compound; case; method; remark; 0 K thermochemical threshold energy [eV]
gas-phase dissociative ionization e⁻ + RhMe(CO)4 → Rh(CO)4⁺ + CH3 + 2 e⁻; -; B2GP-PLYP-D3(BJ)//ωB97X-D3(BJ); not checked against measurements; 8.85
gas-phase DEA reaction IrF2Cl + e⁻ → IrFCl + F⁻; -; ωB97M-V//ωB97X-D3(BJ); not checked against measurements; -0.08
the gas-phase dissociative ionization e⁻ + B2Br4 → BBr2BBr⁺ + Br + 2 e⁻; parent molecule: diboron tetrabromide; ωB97M-V//ωB97X-D3(BJ); not checked against measurements; 11.27
gas-phase dissociative electron attachment e⁻ + InMe(OMe) → In(OMe)⁻ + CH3; -; r2SCAN-D4//ωB97X-D3(BJ); not checked against measurements; 0.35
gas-phase dissociative electron attachment e⁻ + AsCl2(NHMe) → AsCl(NHMe) + Cl⁻; -; CCSD(T)//ωB97X-D3(BJ); not checked against measurements; -0.20
e + CFBr2I → I + CFBr2+ + 2e (dissociative ionization, gas phase); -; ωB97M-V//ωB97X-D3(BJ); -; 9.75
gas-phase dissociative ionization e⁻ + GeMe2I2 → GeMeI2 + CH3⁺ + 2 e⁻; -; PBE0-D3(BJ)//ωB97X-D3(BJ); not checked against measurements; 13.08
the gas-phase ion-pair formation e⁻ + Si(NMe2)(OMe)2 → Si(OMe)2⁺ + NMe2⁻ + e⁻; -; PBE0-D3(BJ)//ωB97X-D3(BJ); not checked against measurements; 9.99
gas-phase dipolar dissociation e⁻ + Ir(CO) → CO⁺ + Ir⁻ + e⁻; -; PBE0-D3(BJ)//ωB97X-D3(BJ); not checked against measurements; 15.39
e + GeO2 → O + GeO+ + 2e (dissociative ionization, gas phase); -; ωB97M-V//ωB97X-D3(BJ); "not checked against measurements; unsure, as CCSD(T) disagrees"; 13.49
the gas-phase ion-pair formation e⁻ + Ru(cod)(CO)3 → Ru(cod)(CO)2⁻ + CO⁺ + e⁻; cod: 1,5-cyclooctadiene; B2GP-PLYP-D3(BJ)//ωB97X-D3(BJ); not checked against measurements; 14.39
gas-phase dissociative ionization e⁻ + Rh(CNMe) → Rh⁺ + CNMe + 2 e⁻; CNMe: methyl isocyanide; CCSD(T)//ωB97X-D3(BJ); "not checked against measurements; a large triples correction; an atom's spin-orbit lowering may be too small"; 9.58
the gas-phase dissociative electron attachment e⁻ + LaCl2(NHMe) → LaCl(NHMe)⁻ + Cl; -; r2SCAN-D4//ωB97X-D3(BJ); not checked against measurements; 4.69
gas-phase dissociative ionization e⁻ + Hf(NHMe)(OMe)3 → Hf(NHMe)(OMe)2⁺ + OCH3 + 2 e⁻; -; B2GP-PLYP-D3(BJ)//ωB97X-D3(BJ); not checked against measurements; 10.88
the gas-phase dissociative ionization e⁻ + SnMe2Br2 → SnMe2Br⁺ + Br + 2 e⁻; -; ωB97M-V//ωB97X-D3(BJ); not checked against measurements; 10.32
e + AsH2Cl → Cl + AsH2+ + 2e (dissociative ionization, gas phase); -; ωB97M-V//ωB97X-D3(BJ); not checked against measurements; 12.44